PBE+D3(BJ) run on monoclinic PtZrSe₄ (space group P2/c, #13), biaxial ε_∥ = -1%, (100) plane finished: wavenumber of the lowest-lying optical phonon at the Brillouin zone centre (negative if imaginary) = -64.08 cm^-1
PBEsol run on trigonal LaGdO₃ (space group P3m1, #156) finished: atomic volume = 14.9 Å^3/atom
revPBE run on hexagonal indium(III) arsenide (space group P6₃/mmc, #194) finished: density of states within about 0.2 eV of the Fermi energy = 0.453 states/eV per atom, mean Fermi velocity ⟨v_F⟩ = 6.831 10⁵ m/s, Hill-averaged shear modulus G_H = 17.01 GPa, Young's modulus E in the Hill approximation = 46.25 GPa, energy difference ΔE with respect to the zincblende phase = 269.7 meV per atom, Poisson's ratio (Voigt–Reuss–Hill average) = 0.359; vs observed: InAs (F-43m): Young's modulus = 76 GPa (polycrystal), Poisson's ratio = 0.28 (polycrystal); InAs (zincblende, F-43m): shear modulus = 31.4 GPa (isotropic polycrystal average)
r2SCAN run on monoclinic Pb₂SSe (space group C2/m, #12) finished: shortest distance between lead and a neighbouring atom = 2.999 Å
PBEsol run on rhombohedral TlYO₃ (space group R32, #155) finished: Hill-averaged shear modulus G_H = 41.34 GPa, Young's modulus E in the Hill approximation = 112.7 GPa, second-order elastic constant C11 = 220.5 GPa, second-order elastic constant C12 = 129.2 GPa, second-order elastic constant C13 = 100.1 GPa
PET-OMAD-S (machine-learned potential) run on orthorhombic MoW₂Si₆ (space group C222, #21), +3% biaxial (001) strain at constant perpendicular cell length finished: wavenumber of the lowest-lying optical phonon at the Brillouin zone centre (negative if imaginary) = 132.8 cm^-1
GFN1-xTB (tight binding) run on tetragonal SnGeSi₁₄ (space group P4̄2m, #111) finished: atomic volume = 22.6 Å^3/atom
PET-OMAD-S (machine-learned potential) run on Sc2In2Al3N7 (space group Cm) finished: atomic volume = 10.4 Å^3/atom